Calculated properties

zinc-blende AlAs [F-43m], Ta on Al's site, charge +2 by DFT-r2SCAN -> on-site force constant of Ta (in any direction) 17.6 eV/Å²